DFT results

MgSnF6 (space group Fm-3m) by DD-r2SCANH → theoretical direct band gap 12.19 eV